Compound	Case	Theory	Remark	Result
H interstitial in amorphous In-W-O (In:W = 5:1)	-	r2SCAN meta-GGA	a learned potential made the glass; the activation energy is too high, to judge by measurements on In-Ga-Zn oxides	sample-to-sample σ of the long-range Em referenced to the deepest site, q = +1 0.22 eV
C_O + H near the interface of amorphous SiO2 on amorphous InGaZnO4	in the amorphous InGaZnO4, 2.5 Å away from interface 2	r2SCAN meta-GGA	one site in one model; shallow levels aren't counted; the passivant doesn't stay bonded at the defect; includes a wider rearrangement of the stack; its depth differs with its charge	stable charge state at the VBM of amorphous InGaZnO4 7 e; defect charge state with the Fermi level at the conduction band edge of amorphous InGaZnO4 5 e
amorphous In-Ga-Zn oxide (In:Ga:Zn = 4:1:1)	In atom (bonded to 6 O at 2.11 to 2.54 Å), defect-free, quenched sample 7	r2SCAN meta-GGA	such values missed their lab check, which had only other elements; a learned potential made the glass	C_Q(¹¹⁵In) 177 MHz; electric field gradient asymmetry parameter 0.68
SiCl4 adsorbed on Ru/Si-terminated CsCl-type RuSi(110) precovered with 3.1 PF3 per nm²	slab area 0.97 × 10⁻¹⁴ cm² per cell	rev-vdW-DF2	this method missed its lab check on clean surfaces	surface binding energy of the adsorbate, Eb (negative if bound) -0.45 eV; change in E_ads with respect to the pristine surface (positive = less strongly bound) -0.03 eV
the reaction CH3C(CH)OH* → CH3C(CH)O* + H* on Ir(100)	-	r2SCAN+rVV10//rev-vdW-DF2	the same calculation in rev-vdW-DF2 missed its lab check	barrier height from the adsorbed reactant to the transition state 0.47 eV
Si–N bond scission by aqueous HF/HCl in the SiN_x model cluster Si(NH2)(OH)2-NH2	microsolvated by 3 additional H2O, c(preassociated etchant) = 1 mol/L, associative path	PBE0-D3(BJ)/SMD//B3LYP-D4	this method missed its lab check; ωB97M-V's Si-N barriers are far below those from measured etch rates	overall free-energy barrier ΔG‡ (25 °C, largest climb from the reactants or any earlier minimum) 41.0 kJ/mol; log10 of the Eyring rate constant per bond (s⁻¹) at 25 °C and 1 M preassociated etchant 5.6
H-covered Ge(001)-2×1	reaction Si3H8(g) + H* → Si2H5* + SiH4(g) (exchange with a surface group; the molecule's Si atom gives one of its own H atoms to the leaving group, and takes the surface's) at a surface Sn atom next to Ge, slab model with a 2.56 nm² lateral cell	transition-state theory on rev-vdW-DF2//r2SCAN+rVV10	not checked against measurements; a lower path may exist	log10 of the rate in s⁻¹ per unoccupied site for gas-phase reactant at 1 Torr crossing the barrier at 300 °C -9.6; log10 of the rate in s⁻¹ per unoccupied site for gas-phase reactant at 1 Torr crossing the barrier at 400 °C -7.9; log10 of the rate in s⁻¹ per unoccupied site for gas-phase reactant at 1 Torr crossing the barrier at 500 °C -6.7; log10(k/s⁻¹) from the adsorbed state at 300 °C -0.9; log10(k/s⁻¹) from the adsorbed state at 400 °C 1.2; log10(k/s⁻¹) from the adsorbed state at 500 °C 2.8
amorphous In-Ga-Zn-O (In:Ga:Zn = 3:2:1)	O atom (bonded to 3 In and 1 Ga; 3.06 Å from the defect) at an O vacancy (charge 0; the missing O was bonded to 2 In and 1 Ga; nearest metals In at 1.7 Å, In at 1.9 Å, Ga at 2.6 Å, Ga at 3.1 Å and Ga at 3.4 Å)	LAK on r2SCAN geometries	such values missed their lab check; a learned potential made the glass	NQCC C_Q for ¹⁷O 3.52 MHz
surface reaction Al(N(CH3)2)F2(ads) → AlF2(ads) + N(CH3)2(ads) on the Al termination of NiAl(100)	-	rev-vdW-DF2	-	d(Al–N) at the transition state for the bond being cleaved 3.22 Å; magnitude of the imaginary frequency at the transition state in the rigid-slab approximation 99 1/cm; Bader charge on the adsorbate in the transition state (net) -1.61 e; ΔE_ZPE‡ for the forward reaction -0.07 eV
surface reaction CCO_ads → CO_ads + C_ads at the Al/Ru-terminated (110) surface of RuAl	-	r2SCAN+rVV10//rev-vdW-DF2	not checked against measurements; the slab's lower magnetic state isn't used	ΔE of reaction with adsorbates at infinite separation -1.29 eV
single Al adatom at a square-microfacet (A-type) step on the Au(111) surface	-	transition-state theory on r2SCAN+rVV10	this method missed its lab check on barriers; the adatom is metastable, as it's lower once it enters or rearranges the surface; only a scale, as the barrier is under 3 kT	adatom jump rate per path on the terrace at 25 °C 2.1e+11 s⁻¹; adatom jump rate per path on the terrace at 100 °C 3.8e+11 s⁻¹; adatom jump rate per path on the terrace at 250 °C 7.3e+11 s⁻¹; adatom jump rate per path on the terrace at 400 °C 1e+12 s⁻¹
4H-SiC(0001), with one OH on each top Si atom	ordered monolayer of the aminosilane C16H37NSi (O-H* + R-SiMe2(NMe2) → O-SiMe2R* + HNMe2, R = dodecyl), 2.44 molecules per nm², 1 per cell	rev-vdW-DF2	this kind of calculation missed its lab check; on the hexagonally stacked one of this polytype's two terraces	d_SAM (top uncoated-surface atom to top adsorbate atom, excl. H) 9.7 Å